Calculations on Cs2GeHgTe4 in I-42m with HSEsol yield a mean atomic volume of 37.4 Å^3/atom.
With DFT-r2SCAN, we obtain for Hg2NiTeO6 in R-3 a mass density of 9.59 g cm⁻³.
With DFT-r2SCAN, we obtain for Ga7Sn8OsF40 in P-1 a mass density of 5.06 g cm⁻³, an energy relative to competing phases of 80 meV/atom and a cohesion energy of 4.17 eV atom⁻¹.
Calculations on inverse spinel O4SnZn2 in Imma with DFT-r2SCAN yield a mass density of 6.40 g cm⁻³, an energy relative to competing phases of 17 meV/atom and a cohesion energy of 4.19 eV atom⁻¹. In experiments on O4SnZn2 (spinel, Fd-3m), the density is 6.393 g/cm³ (X-ray density).
Calculations on Sc4BS3 in Cmmm with r²SCAN+rVV10 yield a magnetization M of 0.00 μ_B/atom.
With band alignment (HSE06, as a correction to r²SCAN+rVV10), we obtain for a (11-20)-oriented Mg3MoO6 surface in R-3 (remark: from the mean of two faces 0.6 eV apart; about 0.6 eV more on a face of like energy) a lowest carrier injection barrier from CdTe calculated with the HSE06 hybrid functional of 0.46 eV.
With DFT-HSE06, we obtain for RbGdPdO3 in C2/m a computed min. direct gap of 2.63 eV and a computed electronic band gap Eg with SOC included of 2.33 eV.
Calculations on Al4As4CdSe in R3m with a search for surface states (r²SCAN) (remark: may differ on a face or cut of like energy) yield a computed in-gap extent of unoccupied surface states below the bulk CBM of 0.46 eV, a computed intrusion of filled surface bands into the bulk gap of 0.00 eV and a computed total extent of surface states into the band gap of 0.46 eV.
With DFT (LDA), we obtain for a (10-10)-oriented AlSiW surface in P3212 a specific surface energy of 2.53 J m-2.
Calculations on a (11-1)-oriented Mg16O32SnTi7 surface in C2 with DFT-r2SCAN (remark: may be polar) yield a specific surface energy of 1.74 J m-2.
With DFT-r2SCAN, we obtain for Fe4Pt5 in I4/mmm (remark: the magnetic order is undecided) a magnetization M of 1.66 μ_B/atom.
With the study of doping limits (r²SCAN, against HSE06's band edges), we obtain for ScGaO3 in P63cm a p-type pinning level E_pin − E_VBM of 1.31 eV and an n-type doping limit (E_CBM − EF) of 0.21 eV.
With RPBE, we obtain for a (111)-oriented CuSc2Si3 surface in Fmmm (remark: on (111), next to Cu, Sc and Si) a DFT-RPBE N2 dissociation barrier relative to the adsorbed molecule of 1.53 eV, a DFT-RPBE N2 dissociation barrier starting from the gas-phase molecule of 1.33 eV, an E_ads(dissociated N2, adjacent fragments, RPBE) of -0.39 eV and an ETS for N2 dissociation in RPBE of 1.333 eV.
Calculations on a (100)-oriented F4MgSn surface in C2 with DD-RSH-CAM, as a correction to r²SCAN+rVV10 yield an ionisation energy (DD-RSH-CAM) of 7.51 eV and a DD-RSH-CAM electron affinity of 1.47 eV.
Calculations on a (11-20)-oriented Bi3CuTi5 surface in P63/mcm with r²SCAN+rVV10 yield a specific surface energy of 1.42 J m-2.
With r²SCAN+rVV10, we obtain for a neutral S monovacancy (V(S)) in BiNaS2 in R-3m (S-rich regime) an energy of formation of 2.37 eV.
With DFT-r2SCAN, we obtain for Ga2Ge3Sc3 in Cmcm an elastic shear modulus of 50 GPa and an E of 127 GPa.
With DFT-r2SCAN, we obtain for HfPb3Pt12 in P4/mmm a mean atomic volume of 16.9 Å^3/atom.
Calculations on Al2CoZr6 in P-62m with DFT-r2SCAN yield a lowest energy change on exchanging the positions of two dissimilar atoms of 0.71 eV.
With r²SCAN+rVV10, we obtain for CdCsHoTe3 in Cmcm a ΔEf of -1.29 eV atom⁻¹.
With DFT-r2SCAN, we obtain for IrLaMg4 in Pmma a ΔEf of -0.34 eV atom⁻¹.
Calculations on Cd7Cu16MgS32Sn8 in I-42m with r²SCANh yield a mass density of 4.67 g cm⁻³ and an energy relative to competing phases of -1 meV/atom.
Calculations on Zr-site Ca (Ca(Zr)) in orthorhombic O3PbZr with the study of a defect (r²SCAN, along one configuration coordinate) yield a full width at half height of the defect luminescence band at 300 K of 0.59 eV and a total Huang-Rhys (HR) factor of the defect centre of 18.8.
With DFT-r2SCAN, we obtain for Ni3PtSb8 in P2/m a mean atomic volume of 21.9 Å^3/atom.
With DFT-r2SCAN, we obtain for an isolated Cu solute atom in N4ScTi3 in Cmmm an enthalpy of solution of Cu of 1.60 eV, a solution energy of Cu at the solubility limit of 1.60 eV, a lattice volume change per dissolved copper atom of 1.0 Å3 and a heat of solution at saturation minus that from the element of 0.00 eV.
Calculations on Ag3SbTe4 in I-42m with r²SCAN+rVV10 yield a computed band gap of 0.00 eV.
Calculations on a (100)-oriented ordered Ba0.5Ca0.5Te2 surface in P4/nbm with r²SCAN+rVV10 yield a specific surface energy of 0.54 J m-2.
With DFT-r2SCAN, we obtain for a (111)-oriented CsCl-type CdY surface a specific surface energy of 1.20 J m-2.
With DFT-r2SCAN, we obtain for B2Cr3 in P4/mbm (spin-paired calculation) a mass density of 6.71 g cm⁻³, a cohesion energy of 4.87 eV atom⁻¹ and a density of states at the Fermi energy of 0.719 per eV per atom. In experiments on B2Cr3 (phase not stated), the density is 6.1 g/cm³.
With DFT-HSE06, we obtain for BiGeTe3 in R-3 a computed min. direct gap of 0.89 eV and a computed electronic band gap Eg with SOC included of 0.22 eV.
Calculations on an isolated Ga solute atom in GeTi in Pnma with DFT-r2SCAN yield an enthalpy of solution of Ga of 0.02 eV, a solution energy of Ga at the solubility limit of 0.11 eV and a lattice volume change per dissolved gallium atom of 0.4 Å3.
With RPBE, we obtain for a (110)-oriented Pt2Ti surface in Immm an E_ads of NH3 (RPBE) of -0.72 eV.